First-principles data

olivine-type beryllium aluminium oxide (temperature: 300, bands: hse06, carriers: holes, doping: 19) was studied in strained cells' stresses (r²SCAN), where its longitudinal modulus used as AMSET input equals 454 GPa.

tetragonal thallium monoselenide (temperature: 300, carriers: electrons, doping: 19) was studied in strained cells' stresses (r²SCAN+rVV10), where its longitudinal modulus used as AMSET input equals 51 GPa.